Computed values

Q: What does DFT-PBEsol give for BiP3 in R3, No. 146?
A: The calculated Eg (direct) is 0.458 eV.

Task: estimate the DFT-PBEsol result for C3Si3Ti2W4 in P3m1, No. 156.
Answer: bulk modulus 250 GPa